DFT results

Within r2SCAN-L, Ti2TaNbSe8 (Cm) (remark: doubtful: it includes the strain energy of another functional's geometry) is found to have an energy of mixing from TiNbSe4 and TiTaSe4 in the C2/m structure of -1.119 meV/atom.